DFT results

| compound | method | remark | result |
|---|---|---|---|
| AuAl2/GaAs (100) interface | r2SCAN with HSE06 band edges | this method failed a lab check: a barrier's change between two contacts on one III–V crystal; this method failed a lab check: a barrier's change between two nitrides or other such compounds on Si or Ge | n-SBH 0.77 eV; p-SBH 0.46 eV |
| VNi3 on Si(001) | r2SCAN with HSE06 band edges | this method failed its lab check | n-SBH 0.60 eV; p-SBH 0.52 eV |
| NiTe2/monolayer MoS2 | r2SCAN+rVV10 with HSE06 band edges | this method failed a lab check: a barrier's change between two contacts, against spectra | n-SBH 0.541 eV; p-SBH 1.537 eV |
| TiCr2/AlGaSb2 (001) interface | r2SCAN with HSE06 band edges | this method failed its lab check | n-SBH 0.60 eV; p-SBH 0.25 eV |
| Ag3Sb/6H-SiC (0001) interface | r2SCAN with HSE06 band edges | this method failed its lab check | n-SBH 1.22 eV; p-SBH 1.69 eV |
| ZrN (100) contact on monoclinic HfO2 (11-1) | r2SCAN+rVV10 with HSE06 band edges | this method failed a lab check: a barrier's change between two metals on one substrate | n-SBH 0.70 eV; p-SBH 4.96 eV |
| Au5Sn/3C-SiC (110) interface | r2SCAN with HSE06 band edges | this method failed its lab check | n-SBH 0.38 eV; p-SBH 1.84 eV |
| amorphous Zn0.8La0.2O1.1 on monolayer MoSe2 | r2SCAN with hybrid band edges | a learned potential made the glass; this method failed its lab check | electron injection barrier 1.01 eV; hole injection barrier 0.829 eV |